Simulation summary

Task: estimate the WC result for CaInAs in P4/nmm (remark: doubtful: it includes the strain energy of another functional's geometry).
Answer: formation energy -0.72 eV per atom